Calculated properties

At the DD-RSH-CAM level, a Re-for-Sc substitution in ScAl₇N₈ (Cm) (alloy with ordered site occupancies) shows an E_ZPL (hole capture, initial charge +1) of 3.13 eV, a reorganisation energy λ for hole capture by a centre of charge +1 of 0.74 eV, an average vibrational quantum for hole capture by a center of charge +1 of 80 meV, a lower-bound Huang-Rhys factor for capture of a hole by the defect with charge +1 of 9.3, a classical barrier ΔEb for non-radiative hole capture in the +1 charge state of 1.94 eV and an Eem (radiative h⁺ capture, initial charge +1) of 2.39 eV.

At the r²SCAN-D4//ωB97X-D3(BJ) level, gaseous Ir(CO)(NH3) (name: ammine(carbonyl)iridium) (remark: not checked against measurements) shows an ionization energy without geometry relaxation of 7.59 eV and an adiabatic IP of 7.60 eV.

According to r²SCAN+rVV10, monoclinic (P21/c) Hf0.5Zr0.5O2 with C on 6.25% of the cation sites (stress-free, one quasi-random Hf15Zr15C2O64 cell) (remark: not checked against measurements) has an energy relative to the polar orthorhombic Pca2_1 phase of -41.8 meV per formula unit.

According to r²SCAN-D4//ωB97X-D3(BJ), gaseous RhBr4 (name: rhodium tetrabromide) has a quartet-state electronic energy with respect to the doublet state of 0.67 eV.

At the r²SCAN-D4//ωB97X-D3(BJ) level, dissociative electron ionisation of an isolated C₆HF₅ molecule giving neutral C₆F₅, H⁺ and 2 outgoing electrons (parent molecule: pentafluorobenzene) shows a thermodynamic energy threshold E_thr at 0 K of 18.44 eV.

According to DFT-r2SCAN, an O atom (bonded to 1 In and 2 Zn; 2.75 Å from the defect) at interstitial H (charge -1; as H on metal; nearest metals Zn at 1.6 Å, Zn at 2.0 Å, In at 2.7 Å, Ga at 2.8 Å and Zn at 3.1 Å) in a-InGaZnO₄ model prepared by cooling at 270 K/ps (remark: such values missed their lab check; a learned potential made the glass; usually not the lowest form at this charge; includes a lasting rearrangement of the glass) has a NQCC C_Q for ¹⁷O of 3.34 MHz and a quadrupolar asymmetry parameter ηQ of 0.77.

At the ωB97M-V//ωB97X-D3(BJ) level, gaseous CH2FO (name: fluoromethoxy radical) shows an adiabatic electron affinity (AEA) of 2.44 eV.

At the DFT-PBEsol level, the 90° (pure edge) dislocation with a ⟨100⟩-type Burgers vector in Mo (Im-3m) (b = ⟨100⟩, line direction ⟨011⟩, slip plane (011), periodic dislocation dipole, core separation 20 Å) (remark: not checked against measurements) shows a minimum relative change in atomic Voronoi volume at the dislocation core, relative to bulk of -6.2 % and an upper limit of the per-atom Voronoi volume change with respect to the perfect crystal, core region of 23.7 %.

At the PBE0-D3(BJ)//ωB97X-D3(BJ) level, the gas-phase dissociative ionization e⁻ + WF5(SMe) → WF5 + SMe⁺ + 2 e⁻ (remark: not checked against measurements) shows a thermodynamic energy threshold E_thr at 0 K of 11.45 eV.

According to r²SCAN+rVV10//rev-vdW-DF2, the reaction Al(CH3)2Cl* → Al(CH3)2* + Cl* on Al-terminated θ-CuAl2(001) precovered with 21.9 Cu per nm² (1.46 nm² cell) (remark: the same calculation in rev-vdW-DF2 missed its lab check on clean surfaces' barriers; the layer has a lower arrangement that the search missed; the barrier may be too high, as the path starts above the reactants' lowest state; the surface itself rearranges; counts from the reactant's rearranged layer; the top may be too high, as its layer is in a higher form than the reactant's; the layer is metastable) has an energy of the activated complex relative to the reactant in the gas phase of -1.95 eV and a transition-state energy relative to that on the clean surface, both referenced to the gas phase of -1.02 eV.

According to rev-vdW-DF2, HCOOH on the (10-11) surface of ruthenium has a shortest O-Ru distance (adsorbate O, surface Ru) of 2.08 Å, a shortest C-Ru distance (adsorbate C, surface Ru) of 2.12 Å, a longest O-C bond length in the adsorbate of 1.45 Å, a d_C–H of the adsorbed species of 1.11 Å and a d_O–H of the adsorbed species of 0.99 Å.

According to ωB97M-V//PBE0-D3(BJ), the gas-phase reaction AlH(CH3)F → Al(CH3) + HF (remark: not checked against measurements) has an enthalpy change for the reaction at 298 K of 292.2 kJ/mol.

At the LAK on r²SCAN+rVV10 geometries level, phosphorus-doped 2H-MoSe₂ (P63/mmc) at a doping level of 5.0×10²⁰ atoms/cm³ (1.56% Se-site substitution) (layered bulk crystal, periodic neutral dopants, pristine r2SCAN+rVV10 cell, no SOC) (remark: the same calculation in HSE06 missed its lab check; the mass is rough, as the band is strongly mixed; the sampled k-points may miss some valleys) shows a free-hole optical mass m_opt of 1.15 m_0 and an unscreened plasma frequency of 0.776 eV.

At the rev-vdW-DF2//r²SCAN+rVV10 level, atomic Cl adsorbed on bare GaN(10-10) (coverage 1.01 per nm²) (remark: not checked against measurements) shows an adsorption energy, defined as E(adsorbate/surface) − E(surface) − E(free adsorbate) of -2.66 eV and an adsorption energy relative to ½ Cl₂ of -1.24 eV.

According to r²SCAN+rVV10, the reaction Ga (second layer) + Ge (top layer) → Ga (top layer) + Ge (second layer) (direct exchange between the top two layers; the two bonded atoms swap places directly, with no adatom or vacancy to help) on clean Ge-terminated Si(001)-(2×1) (surface supercell of 2.36 nm²) (remark: not checked against measurements) has a forward barrier from an intermediate state of 1.04 eV and a barrier for the reverse reaction of 1.44 eV.

At the r²SCAN-D4//ωB97X-D3(BJ) level, the gas-phase dipolar dissociation e⁻ + AlH(PH₃) → AlH⁻ + PH₃⁺ + e⁻ (remark: not checked against measurements) shows a thermodynamic energy threshold E_thr at 0 K of 9.62 eV.

According to rev-vdW-DF2, AlH₂(CH₃)* → AlH₂* + CH₃* on Al/Ir-terminated IrAl(110) (remark: this method puts whole depositions too far uphill; a bond is so stretched that an adsorbate may be little more than its pieces) has a reaction energy E_rxn, non-interacting separate adsorbates of 0.71 eV.

At the rev-vdW-DF2//r²SCAN+rVV10 level, the removal of one surface atom as AlBr3(g) on (0001) surface of α-Al₂O₃ with 5.1 HBr per nm² adsorbed on the clean surface (cell area 1.37 nm²) (remark: not checked against measurements; an upper bound) shows a ΔE_removal at the most favorable site found, with any ligands drawn from the surface of 6.21 eV.

At the DFT-HSE06 level, an Al atom (bonded to 3 O at 1.77 to 1.81 Å and 1 N at 1.89 Å; 1.0 Å into the amorphous Al2O3 from the interface at the N face (000-1) of Al0.25Ga0.75N) in a stack of Al₀.₂₅Ga₀.₇₅N(0001) with an overlayer of Al₂O₃ (remark: one small model of the interface; the glass has partly ordered) shows an IAO atomic charge of aluminum in the electronic ground state of 1.27 e.

At the DFT-PBEsol level, cleavage along the (100) plane of Fe (Im-3m) (fracture between adjacent planes of atoms initially 1.39 Å apart) shows a largest site magnetic moment with the two halves pulled rigidly apart by 0.15 Å of 2.26 μB, a largest site magnetic moment with the two halves pulled rigidly apart by 0.3 Å of 2.37 μB, a largest site magnetic moment with the two halves pulled rigidly apart by 0.45 Å of 2.46 μB, a largest site magnetic moment with the two halves pulled rigidly apart by 0.6 Å of 2.52 μB, a largest site magnetic moment with the two halves pulled rigidly apart by 0.8 Å of 2.57 μB and a largest site magnetic moment with the two halves pulled rigidly apart by 1.05 Å of 2.64 μB.

According to ωB97M-V//ωB97X-D3(BJ), the gas-phase dissociative electron attachment e⁻ + B(OMe)2 → B(OMe) + OCH3⁻ (remark: not checked against measurements) has a thermodynamic energy threshold E_thr at 0 K of 1.98 eV.

According to ωB97X-D3(BJ), gaseous Mo(NHSiH2NHSiH2F)F5 has a magnitude of the dipole moment of 2.92 D.

According to DFT-PBEsol, the fcc Cu(111)/hcp Re(0001)/fcc Cu(111) heterostructure with an Re thickness of 4 atomic planes (bottom layer first, near-coincidence cell with 16, 13 and 16 surface unit cells, strain no more than 1.1%, twist angles between neighbouring crystals' close-packed directions θ1 = 14°, θ2 = 14°, parallel lead orientations (no twin)) (remark: the same calculation in r2SCAN missed its lab check; an idealized interface) has an interfacial adhesion energy between the Re and the upper Cu of 3.54 J m⁻².

At the rev-vdW-DF2//r²SCAN+rVV10 level, the reaction H* + H* → H2(g) (recombinative desorption) at the two atoms of one dimer (Ge-H and Sn-H) on Ge(001)-(2×1):Cl surface, apart from the reacting sites (surface supercell of 2.56 nm²) (remark: r2SCAN+rVV10 missed its lab check on barriers; the surface rearranged as it relaxed) shows a forward reaction barrier, Ea,fwd of 1.44 eV and an Ea,rev (from adsorbed products) of 1.03 eV.